Relaxed structures from a DFT study of Cu on Si's site at the Lomer edge dislocation in Si (Fd-3m)

They can include metastable forms and reference structures, such as a clean host or a free molecule. Learned potentials proposed many of the starting structures, and made any amorphous part.

The defect in the dipole's cell (CuSi559, charge +1, net moment 0.1 μB), relaxed in r2SCAN:
560
Lattice="19.118 -19.3038 -1.9265 19.1181 19.3038 1.9234 0 0 15.3992" pbc="T T T"
Si 19.198 -17.248 -0.001
Si 21.213 -15.864 -0.001
Si 17.389 -15.839 -0.002
Si 15.898 -11.672 -0.001
Si 19.63 -11.733 -0.002
Si 23.467 -11.727 -0.002
Si 12.132 -11.549 -0.002
Si 25.446 -10.364 -0.002
Si 10.194 -10.293 -0.002
Si 14.056 -10.282 -0.002
Si 17.787 -10.309 -0.002
Si 21.551 -10.337 -0.002
Si 8.269 -6.479 0
Si 12.117 -6.466 -0.001
Si 15.837 -6.282 -0.002
Si 19.539 -6.174 -0.002
Si 23.406 -6.156 -0.002
Si 27.364 -6.042 -0.003
Si 31.279 -6.036 -0.003
Si 10.19 -5.242 0
Si 6.486 -5.029 0.001
Si 13.9 -5.012 0
Si 17.594 -4.782 -0.001
Si 21.405 -4.788 -0.001
Si 25.312 -4.747 -0.004
Si 33.34 -4.74 -0.002
Si 29.322 -4.573 -0.003
Si 8.999 -1.245 0
Si 11.381 -1.244 0.001
Si 5.408 -0.769 0.001
Si 1.541 -0.711 0.001
Si 14.972 -0.742 0.002
Si 22.735 -0.716 -0.015
Si 35.907 -0.667 -0.002
Si 26.707 -0.562 -0.006
Si 18.905 -0.474 0.05
Si 31.969 -0.543 -0.003
Si 20.156 1.979 1.844
Si 22.061 3.328 1.846
Si 18.848 -18.592 1.924
Si 17.58 -14.482 1.923
Si 21.393 -14.493 1.924
Si 19.531 -13.101 1.923
Si 23.392 -13.13 1.923
Si 15.829 -12.985 1.924
Si 10.195 -9.011 1.923
Si 14.058 -8.995 1.922
Si 17.788 -8.971 1.922
Si 21.554 -8.944 1.923
Si 25.45 -8.929 1.923
Si 29.313 -8.927 1.924
Si 8.257 -7.756 1.925
Si 12.128 -7.743 1.923
Si 15.904 -7.603 1.92
Si 23.473 -7.56 1.922
Si 19.632 -7.547 1.921
Si 27.381 -7.484 1.924
Si 10.19 -3.996 1.926
Si 6.58 -3.727 1.926
Si 13.808 -3.71 1.923
Si 17.411 -3.391 1.895
Si 21.244 -3.406 1.916
Si 25.201 -3.364 1.931
Si 33.468 -3.342 1.923
Si 29.328 -3.114 1.925
Si 8.502 -2.481 1.925
Si 11.879 -2.477 1.926
Si 4.983 -2.102 1.926
Si 15.399 -2.076 1.922
Si 19.248 -1.976 1.908
Si 23.127 -2.042 1.9
Si 35.571 -2.02 1.923
Si 27.087 -1.905 1.923
Si 31.575 -1.894 1.923
Si 7.93 1.895 1.925
Si 12.422 1.9 1.927
Si 3.935 2.022 1.926
Si 16.395 2.052 1.939
Si 24.105 2.051 1.891
Si 34.522 2.102 1.922
Si 27.621 2.471 1.916
Si 31.005 2.484 1.924
Si 10.176 3.115 1.925
Si 6.037 3.345 1.925
Si 14.304 3.36 1.932
Si 18.243 3.455 1.925
Si 25.685 3.699 1.916
Si 32.926 3.729 1.923
Si 29.308 3.991 1.921
Si 8.252 7.487 1.925
Si 12.122 7.487 1.925
Si 16.024 7.574 1.924
Si 19.871 7.554 1.92
Si 23.602 7.606 1.919
Si 27.38 7.743 1.921
Si 10.189 8.93 1.925
Si 14.048 8.939 1.924
Si 17.949 8.951 1.923
Si 21.717 8.974 1.923
Si 25.449 8.995 1.923
Si 23.677 12.987 1.924
Si 16.112 13.134 1.924
Si 19.974 13.104 1.924
Si 18.111 14.495 1.925
Si 21.925 14.483 1.925
Si 19.198 -17.248 3.849
Si 21.213 -15.864 3.849
Si 17.39 -15.838 3.849
Si 15.898 -11.671 3.848
Si 19.629 -11.732 3.848
Si 23.466 -11.727 3.848
Si 12.131 -11.549 3.847
Si 25.446 -10.363 3.848
Si 10.193 -10.294 3.846
Si 14.056 -10.282 3.846
Si 17.786 -10.307 3.847
Si 21.551 -10.336 3.848
Si 12.116 -6.468 3.848
Si 15.841 -6.276 3.834
Si 19.535 -6.174 3.842
Si 23.404 -6.157 3.846
Si 31.278 -6.035 3.849
Si 13.9 -5.012 3.847
Si 17.6 -4.769 3.83
Si 21.403 -4.789 3.842
Si 33.339 -4.74 3.848
Si 29.321 -4.574 3.849
Si 8.994 -1.247 3.85
Si 22.732 -0.683 3.815
Si 35.905 -0.666 3.848
Si 26.676 -0.55 3.842
Si 31.966 -0.542 3.847
Si 16.767 0.681 3.849
Si 20.655 0.695 3.811
Si 24.537 0.754 3.84
Si 34.098 0.769 3.847
Si 28.126 1.246 3.845
Si 30.508 1.247 3.846
Si 6.163 4.744 3.85
Si 21.886 4.743 3.804
Si 25.603 5.006 3.837
Si 33.02 5.03 3.847
Si 29.313 5.24 3.844
Si 19.967 6.174 3.837
Si 23.65 6.254 3.817
Si 27.385 6.464 3.843
Si 31.235 6.477 3.845
Si 17.951 10.342 3.848
Si 21.717 10.311 3.846
Si 25.449 10.282 3.846
Si 14.054 10.371 3.849
Si 16.035 11.732 3.849
Si 19.875 11.736 3.849
Si 23.607 11.673 3.848
Si 12.13 11.822 3.85
Si 22.116 15.839 3.85
Si 18.293 15.866 3.85
Si 20.308 17.249 3.85
Si 8.266 -6.484 3.851
Si 27.364 -6.042 3.854
Si 10.189 -5.245 3.851
Si 6.486 -5.03 3.85
Si 25.31 -4.75 3.854
Si 11.375 -1.246 3.852
Si 5.407 -0.768 3.851
Si 14.962 -0.755 3.852
Si 1.539 -0.711 3.851
Si 18.832 -0.703 3.863
Si 7.539 0.544 3.85
Si 12.825 0.549 3.851
Si 3.601 0.668 3.851
Si 10.181 4.575 3.851
Si 14.195 4.75 3.856
Si 18.083 4.817 3.855
Si 8.223 6.04 3.85
Si 12.139 6.043 3.853
Si 16.087 6.176 3.851
Si 18.849 -18.592 5.774
Si 17.581 -14.48 5.774
Si 21.393 -14.492 5.774
Si 19.531 -13.099 5.774
Si 23.392 -13.13 5.773
Si 15.829 -12.983 5.774
Si 10.193 -9.014 5.772
Si 14.06 -8.991 5.767
Si 17.787 -8.968 5.771
Si 21.551 -8.944 5.772
Si 25.449 -8.928 5.773
Si 29.312 -8.927 5.775
Si 8.249 -7.768 5.773
Si 12.127 -7.743 5.773
Si 15.907 -7.595 5.765
Si 23.47 -7.56 5.772
Si 19.631 -7.543 5.77
Si 27.38 -7.484 5.776
Si 10.187 -3.997 5.775
Si 6.577 -3.728 5.775
Si 13.8 -3.717 5.775
Si 17.383 -3.445 5.772
Si 21.218 -3.428 5.771
Si 25.17 -3.341 5.769
Si 33.465 -3.342 5.772
Si 29.319 -3.11 5.772
Si 8.498 -2.482 5.775
Si 11.875 -2.48 5.776
Si 4.982 -2.102 5.776
Si 15.394 -2.088 5.775
Si 19.2 -2.049 5.787
Si 23.061 -2.015 5.764
Si 35.569 -2.02 5.772
Si 27.066 -1.894 5.771
Si 31.571 -1.892 5.772
Si 7.932 1.895 5.775
Si 12.434 1.897 5.776
Si 3.935 2.022 5.776
Si 16.434 2.025 5.777
Si 20.296 2.05 5.754
Si 24.111 2.086 5.764
Si 34.523 2.103 5.772
Si 27.629 2.48 5.769
Si 31.005 2.481 5.771
Si 10.182 3.113 5.776
Si 6.038 3.345 5.775
Si 14.328 3.346 5.776
Si 18.28 3.434 5.767
Si 22.116 3.436 5.761
Si 25.702 3.716 5.769
Si 32.926 3.728 5.772
Si 29.317 3.998 5.772
Si 8.252 7.487 5.775
Si 12.121 7.487 5.777
Si 19.873 7.547 5.767
Si 16.025 7.573 5.775
Si 23.588 7.583 5.752
Si 27.378 7.74 5.768
Si 10.189 8.93 5.777
Si 14.048 8.938 5.775
Si 17.95 8.947 5.77
Si 21.718 8.968 5.768
Si 25.44 8.98 5.761
Si 23.676 12.985 5.774
Si 16.112 13.134 5.774
Si 19.974 13.103 5.774
Si 18.111 14.495 5.775
Si 21.925 14.482 5.775
Si 19.199 -17.248 7.699
Si 21.214 -15.864 7.698
Si 17.39 -15.838 7.698
Si 15.899 -11.668 7.698
Si 19.628 -11.73 7.698
Si 23.465 -11.726 7.698
Si 12.137 -11.542 7.699
Si 25.445 -10.363 7.698
Si 10.196 -10.29 7.7
Si 14.063 -10.269 7.701
Si 17.786 -10.302 7.699
Si 21.55 -10.334 7.698
Si 8.263 -6.487 7.697
Si 12.113 -6.47 7.7
Si 15.828 -6.296 7.701
Si 19.532 -6.18 7.698
Si 23.4 -6.159 7.699
Si 27.354 -6.032 7.697
Si 31.276 -6.034 7.697
Si 10.185 -5.247 7.697
Si 6.484 -5.031 7.699
Si 13.896 -5.017 7.701
Si 17.581 -4.8 7.703
Si 21.4 -4.795 7.701
Si 25.292 -4.733 7.697
Si 33.338 -4.74 7.697
Si 29.316 -4.57 7.697
Si 8.995 -1.247 7.699
Si 11.377 -1.247 7.701
Si 5.407 -0.769 7.7
Si 14.966 -0.759 7.701
Si 1.539 -0.711 7.7
Si 18.842 -0.7 7.704
Si 22.727 -0.668 7.695
Si 35.905 -0.666 7.697
Si 26.672 -0.545 7.695
Si 31.966 -0.542 7.697
Si 7.54 0.544 7.7
Si 12.831 0.546 7.7
Si 3.601 0.668 7.7
Si 16.776 0.674 7.702
Si 20.659 0.703 7.695
Si 24.537 0.762 7.695
Si 34.099 0.769 7.697
Si 28.127 1.247 7.695
Si 30.508 1.248 7.697
Si 10.185 4.574 7.7
Si 6.164 4.744 7.7
Si 14.207 4.742 7.7
Si 18.102 4.804 7.694
Si 21.919 4.801 7.692
Si 25.611 5.016 7.695
Si 33.021 5.03 7.696
Si 29.32 5.244 7.697
Si 8.225 6.039 7.7
Si 12.147 6.037 7.699
Si 16.1 6.167 7.697
Si 19.972 6.184 7.696
Si 23.677 6.293 7.696
Si 27.394 6.47 7.696
Si 31.241 6.484 7.698
Si 17.953 10.339 7.697
Si 21.718 10.305 7.696
Si 25.437 10.263 7.694
Si 14.053 10.372 7.698
Si 16.036 11.73 7.698
Si 19.876 11.732 7.698
Si 23.607 11.668 7.697
Si 12.13 11.823 7.699
Si 22.115 15.839 7.699
Si 18.291 15.866 7.699
Si 20.306 17.249 7.699
Si 18.849 -18.592 9.623
Si 17.58 -14.481 9.623
Si 21.393 -14.492 9.623
Si 19.531 -13.1 9.623
Si 23.392 -13.13 9.623
Si 15.83 -12.983 9.622
Si 10.196 -9.011 9.626
Si 14.063 -8.987 9.632
Si 17.787 -8.967 9.626
Si 21.552 -8.943 9.625
Si 25.449 -8.928 9.623
Si 29.314 -8.928 9.619
Si 8.257 -7.756 9.626
Si 12.129 -7.74 9.627
Si 15.91 -7.59 9.639
Si 23.47 -7.559 9.625
Si 19.631 -7.542 9.628
Si 27.381 -7.486 9.618
Si 10.187 -3.999 9.623
Si 6.579 -3.729 9.624
Si 13.803 -3.715 9.626
Si 17.389 -3.438 9.63
Si 21.22 -3.424 9.628
Si 25.171 -3.339 9.623
Si 33.466 -3.342 9.622
Si 29.32 -3.111 9.621
Si 8.499 -2.482 9.624
Si 11.876 -2.481 9.624
Si 4.983 -2.103 9.625
Si 15.396 -2.087 9.628
Si 19.205 -2.04 9.633
Si 23.063 -2.012 9.629
Si 35.57 -2.02 9.622
Si 27.068 -1.894 9.621
Si 31.572 -1.893 9.622
Si 7.933 1.895 9.624
Si 12.437 1.897 9.624
Si 3.935 2.022 9.625
Si 16.438 2.027 9.625
Si 20.302 2.057 9.623
Si 24.113 2.089 9.624
Si 34.524 2.103 9.622
Si 27.631 2.479 9.621
Si 31.006 2.481 9.622
Si 10.184 3.113 9.624
Si 6.039 3.345 9.624
Si 14.331 3.346 9.625
Si 18.284 3.438 9.624
Si 22.123 3.443 9.629
Si 25.705 3.718 9.622
Si 32.927 3.728 9.621
Si 29.318 3.997 9.621
Si 8.252 7.487 9.624
Si 12.124 7.485 9.622
Si 16.025 7.574 9.618
Si 19.873 7.55 9.624
Si 23.595 7.592 9.633
Si 27.381 7.742 9.623
Si 10.191 8.926 9.623
Si 14.049 8.938 9.62
Si 17.95 8.948 9.624
Si 21.719 8.971 9.626
Si 25.446 8.987 9.631
Si 23.675 12.984 9.622
Si 16.111 13.134 9.623
Si 19.973 13.102 9.623
Si 18.111 14.494 9.623
Si 21.924 14.481 9.623
Si 19.199 -17.248 11.548
Si 21.214 -15.864 11.548
Si 17.39 -15.838 11.547
Si 15.898 -11.671 11.548
Si 19.629 -11.732 11.548
Si 23.467 -11.727 11.548
Si 12.132 -11.549 11.549
Si 25.446 -10.364 11.548
Si 17.786 -10.307 11.549
Si 21.551 -10.336 11.548
Si 27.365 -6.044 11.539
Si 31.28 -6.037 11.544
Si 25.313 -4.751 11.538
Si 33.34 -4.741 11.547
Si 29.323 -4.575 11.544
Si 8.997 -1.247 11.549
Si 11.379 -1.246 11.549
Si 5.408 -0.769 11.549
Si 1.54 -0.711 11.55
Si 35.906 -0.667 11.547
Si 26.681 -0.55 11.548
Si 31.967 -0.543 11.547
Si 7.541 0.543 11.549
Si 12.83 0.549 11.55
Si 3.602 0.667 11.55
Si 24.544 0.757 11.549
Si 34.1 0.769 11.546
Si 28.13 1.246 11.545
Si 30.511 1.248 11.547
Si 10.183 4.575 11.549
Si 6.164 4.743 11.549
Si 14.199 4.748 11.545
Si 18.085 4.823 11.534
Si 33.021 5.031 11.545
Si 29.317 5.242 11.547
Si 8.224 6.039 11.549
Si 12.142 6.04 11.547
Si 16.089 6.177 11.542
Si 27.39 6.467 11.549
Si 31.238 6.482 11.546
Si 17.952 10.342 11.548
Si 21.718 10.311 11.549
Si 25.449 10.281 11.55
Si 14.054 10.37 11.546
Si 16.036 11.731 11.548
Si 19.875 11.735 11.548
Si 23.608 11.673 11.549
Si 12.131 11.821 11.546
Si 22.116 15.838 11.548
Si 18.292 15.865 11.548
Si 20.307 17.249 11.548
Si 10.194 -10.293 11.55
Si 14.056 -10.281 11.55
Si 8.271 -6.479 11.55
Si 12.12 -6.465 11.552
Si 15.849 -6.266 11.569
Si 19.537 -6.17 11.555
Si 23.404 -6.155 11.55
Si 10.192 -5.241 11.55
Si 6.487 -5.029 11.55
Si 13.903 -5.01 11.554
Si 17.609 -4.756 11.578
Si 21.403 -4.785 11.559
Si 14.969 -0.752 11.55
Si 18.848 -0.683 11.554
Si 22.738 -0.676 11.572
Si 16.776 0.685 11.557
Si 20.67 0.721 11.583
Si 21.901 4.767 11.572
Si 25.608 5.01 11.552
Si 19.971 6.18 11.554
Si 23.665 6.272 11.569
Si 18.85 -18.592 13.473
Si 17.581 -14.482 13.473
Si 21.393 -14.493 13.473
Si 19.531 -13.101 13.473
Si 23.392 -13.13 13.473
Si 15.829 -12.985 13.473
Si 10.195 -9.011 13.474
Si 14.058 -8.994 13.474
Si 17.788 -8.97 13.474
Si 21.553 -8.944 13.473
Si 25.45 -8.929 13.472
Si 29.313 -8.927 13.471
Si 8.257 -7.756 13.475
Si 12.127 -7.742 13.474
Si 15.903 -7.602 13.477
Si 23.473 -7.56 13.474
Si 19.631 -7.546 13.475
Si 27.381 -7.484 13.47
Si 10.195 -3.994 13.475
Si 6.582 -3.727 13.475
Si 13.815 -3.706 13.477
Si 17.433 -3.366 13.516
Si 21.248 -3.398 13.484
Si 25.208 -3.366 13.458
Si 33.469 -3.343 13.472
Si 29.33 -3.115 13.467
Si 8.504 -2.481 13.475
Si 11.883 -2.475 13.476
Si 4.985 -2.102 13.475
Si 15.406 -2.071 13.482
Si 23.138 -2.044 13.483
Si 35.572 -2.02 13.472
Si 19.271 -1.935 13.529
Si 27.091 -1.906 13.467
Si 31.576 -1.894 13.471
Si 7.931 1.895 13.474
Si 12.428 1.9 13.473
Si 3.935 2.021 13.475
Si 20.205 2.032 13.523
Si 16.414 2.052 13.469
Si 24.114 2.06 13.492
Si 34.524 2.102 13.471
Si 27.629 2.474 13.472
Si 31.009 2.485 13.47
Si 10.179 3.114 13.474
Si 6.038 3.345 13.474
Si 14.314 3.356 13.471
Si 22.093 3.369 13.52
Si 18.262 3.461 13.461
Si 25.695 3.704 13.475
Si 32.929 3.73 13.469
Si 29.315 3.994 13.471
Si 8.252 7.487 13.474
Si 12.122 7.487 13.472
Si 16.024 7.575 13.47
Si 19.872 7.555 13.474
Si 23.602 7.606 13.477
Si 27.38 7.742 13.473
Si 10.189 8.929 13.472
Si 14.048 8.939 13.472
Si 17.949 8.951 13.473
Si 21.718 8.974 13.475
Si 25.449 8.995 13.475
Si 23.678 12.987 13.474
Si 16.112 13.134 13.473
Si 19.974 13.104 13.473
Si 18.112 14.495 13.473
Si 21.925 14.483 13.474
Si 7.54 0.544 15.4
Si 12.829 0.556 15.401
Si 3.602 0.667 15.4
Si 16.762 0.728 15.409
Cu 20.866 0.699 15.376
Si 24.564 0.692 15.391
Si 34.1 0.768 15.396
Si 28.142 1.239 15.394
Si 30.519 1.252 15.396
Si 10.182 4.575 15.399
Si 6.164 4.743 15.399
Si 14.197 4.749 15.399
Si 18.083 4.819 15.393
Si 21.912 4.792 15.394
Si 25.607 5.01 15.396
Si 33.021 5.029 15.396
Si 29.316 5.24 15.396
Si 8.223 6.04 15.399
Si 12.14 6.042 15.399
Si 16.089 6.177 15.397
Si 19.964 6.182 15.397
Si 23.672 6.285 15.4
Si 27.389 6.465 15.397
Si 31.237 6.478 15.397
Si 17.951 10.343 15.398
Si 21.718 10.313 15.398
Si 25.449 10.283 15.398
Si 14.053 10.371 15.398
Si 16.035 11.732 15.398
Si 19.874 11.736 15.398
Si 23.608 11.674 15.399
Si 12.13 11.822 15.398
Si 22.117 15.84 15.399
Si 18.294 15.866 15.399
Si 20.308 17.249 15.398
